First-principles data

At the DFT-r2SCAN level, the (310) surface of Nb5Se4 [I4/m] shows a surface energy per unit area of 0.7 J/m^2. At the r2SCAN+rVV10 level, the (111) surface of Nb<sub>6</sub>I<sub>13</sub>F [Aea2] shows a surface energy per unit area of 0.2 J/m^2. According to DFT-r2SCAN, the (111) surface of LaCo3Ga4 [P4/mmm] has a surface energy per unit area of 1.3 J/m^2. According to DFT-r2SCAN, the (01-18) surface of ordered HfTa<sub>0.5</sub>Nb<sub>0.5</sub>C<sub>2</sub> [R-3m] has a surface energy per unit area of 1.7 J/m^2. At the r2SCAN+U level, the (203) surface of Cu2Al2O5 [Pna21] (remark: may be polar) shows a surface energy per unit area of 1.3 J/m^2. According to r2SCAN+rVV10, the (001) surface of In<sub>2</sub>Y<sub>4</sub>Se<sub>7</sub> [C2/m] has a surface energy per unit area of 0.7 J/m^2. At the DFT-PBEsol level, the (011) surface of NiCa<sub>2</sub>Si<sub>3</sub> [Fddd] (NSP calculation) shows a surface energy per unit area of 1.1 J/m^2. According to DFT-r2SCAN, the (001) surface of Ti<sub>3</sub>Lu<sub>2</sub>O<sub>7</sub>S<sub>2</sub> [P2<sub>1</sub>/m] has a surface energy per unit area of 0.3 J/m^2. According to r2SCAN+rVV10, the (100) surface of CO<sub>2</sub>TeF<sub>6</sub> [P-1] has a surface energy per unit area of 0.1 J/m^2. According to r2SCAN+rVV10, the (001) surface of In<sub>2</sub>Ir<sub>3</sub>Li<sub>3</sub> [P-4m2] has a surface energy per unit area of 1.4 J/m^2. According to r2SCAN+rVV10, the (11-1) surface of monoclinic Cl4I2K2PbSn [P2_1/c] (remark: perhaps lowered by a distortion) has a surface energy per unit area of 0.2 J/m^2. At the DFT-r2SCAN level, the (001) surface of calcium strontium orthosilicate [Pnma] (remark: may be polar) shows a surface energy per unit area of 1.7 J/m^2.